Simulation summary

formula & method & remark & bond dissociation energy (BDE) at 0 K [eV] \\
\hline
reaction SbF$_2$Cl(g) → SbFCl(g) + F(g) & B2GP-PLYP-D3(BJ)//ωB97X-D3(BJ) & not checked against measurements & 4.76 \\
gas-phase ReO$_3$(OH) fragmentation yielding ReO$_3$ and OH & ωB97M-V//ωB97X-D3(BJ) & not checked against measurements & 4.50 \\
reaction SnCl$_2$(NH$_3$)(g) → SnCl(NH$_3$)(g) + Cl(g) & PBE0-D3(BJ)//ωB97X-D3(BJ) & not checked against measurements & 4.13 \\
gas-phase Hf(NH$_2$)$_3$ fragmentation yielding Hf(NH$_2$)$_2$ and NH$_2$ & r²SCAN-D4//ωB97X-D3(BJ) & not checked against measurements; the spin-orbit correction may lower a closed shell slightly too much & 4.66 \\